Cr12Ga2Zn3S24 in I-4m2 by r²SCAN -> Zn c-axis RMS displacement at 298 K 0.089 Å, rms vibrational amplitude of zinc in a direction perpendicular to c at 298 K 0.088 Å, Ga c-axis RMS displacement at 298 K 0.079 Å, rms vibrational amplitude of gallium in a direction perpendicular to c at 298 K 0.079 Å, Cr c-axis RMS displacement at 298 K 0.075 Å, rms vibrational amplitude of chromium in a direction perpendicular to c at 298 K 0.074 Å
SnAl2O4 in Ama2 by r²SCAN -> rms displacement of Al along the a axis at 298 K 0.078 Å, b-axis RMS displacement of Al at 298 K 0.085 Å, Al c-axis RMS displacement at 298 K 0.074 Å, rms displacement of Sn along the a axis at 298 K 0.095 Å, b-axis RMS displacement of Sn at 298 K 0.088 Å, Sn c-axis RMS displacement at 298 K 0.095 Å
Al2YGe2 in P-3m1 by r²SCAN -> Y c-axis RMS displacement at 298 K 0.079 Å, rms vibrational amplitude of yttrium in a direction perpendicular to c at 298 K 0.089 Å, Al c-axis RMS displacement at 298 K 0.091 Å, rms vibrational amplitude of aluminum in a direction perpendicular to c at 298 K 0.095 Å, Ge c-axis RMS displacement at 298 K 0.084 Å, rms vibrational amplitude of germanium in a direction perpendicular to c at 298 K 0.084 Å
Bi4Te3S3 in R3m by r²SCAN+rVV10 -> Bi c-axis RMS displacement at 298 K 0.131 Å, rms vibrational amplitude of bismuth in a direction perpendicular to c at 298 K 0.109 Å, Te c-axis RMS displacement at 298 K 0.121 Å, rms vibrational amplitude of tellurium in a direction perpendicular to c at 298 K 0.103 Å, S c-axis RMS displacement at 298 K 0.118 Å, rms vibrational amplitude of sulfur in a direction perpendicular to c at 298 K 0.109 Å